First-principles data

When the (101) surface of TlSe-type TlInTe2 [I4/mcm] (8.1 Å film) is calculated with DFT-LDA, the surface energy is 0.49 J/m2.

When a (11-20)-oriented surface of BaSrF4 (barium strontium fluoride) [R-3m, no. 166] (slab thickness = 8.6 Å) is calculated with DFT (PBE), the mean distance to the nearest neighbour is 2.507 Å, the distance between the film's outermost nuclei is 6.501 Å and the shortest distance between two atoms is 2.429 Å.

We ran DFT (PBE) on a (0 0 1)-oriented surface of WMo2Ge4Si2 [C2/m, no. 12] (slab thickness = 6.2 Å) and found that its density of states within about 0.2 eV of the Fermi level is 0.680 states/eV per atom.

We ran DFT (PBE) on a Ba dopant on a Sr site (Ba_{Sr}) in SrC2-I (on 1 of 8 sublattice sites) and found that its substitution energy is 0.36 eV.

We ran r2SCAN meta-GGA on a neutral As monovacancy (V_{As}) (site 2 of 2) in Ga4PAs3 [Pmm2, no. 25] (32-atom host supercell, chemical potentials taken from the elemental phases) (remark: doubtful: it includes the strain energy of another functional's geometry) and found that its formation energy is 3.87 eV.

We ran LAK on B3NP2 [Imm2, no. 44] (remark: doubtful: it includes the strain energy of another functional's geometry) and found that its formation energy is -0.39 eV/atom.

When Sn substituting for Al in BaAlSiH [P3m1] (under +0.5% of biaxial strain in the (0001) plane (on the ordered crystal's own axes), 1 in 9) is calculated with DFT (PBE), the lattice constant a is 4.350 Å, the lattice constant c is 5.252 Å, the mean distance from the doped site to its nearest neighbour is 1.932 Å and the change in volume per atom is 0.813 %.

When GaP (cubic, F-43m) is measured, the electron affinity is 4 eV. When a (11-20)-oriented surface of GaP (gallium phosphide) [R-3m, no. 166] (slab thickness = 7.8 Å) is calculated with PBE0@PBE, the electron affinity is 3.59 eV.

When a (0 0 1)-oriented surface of WGeSi [Cmcm, no. 63] (slab thickness = 6.9 Å) is calculated with DFT (PBEsol), the density of states within about 0.2 eV of the Fermi level is 0.665 states/eV per atom.

We ran r²SCAN+rVV10 on Ti substituting for Sb (site 2 of 3) in GeBiSb3Se7 [P3m1] (1 in 12) and found that its net spin moment of the cell is 0.997 μB and its largest spin moment on one atom is 0.879 μB.

We ran DFT (PBE) on TaMoCN [P3m1, no. 156] and found that its formation energy is -0.43 eV/atom.

When Sn substituting for In in LiInO2 [I41/amd] (1 in 8) is calculated with DFT (PBE), the lattice constant a is 4.371 Å, the lattice constant c is 9.707 Å, the mean distance from the doped site to its 6 nearest neighbours is 2.136 Å and the change in volume per atom is 1.805 %.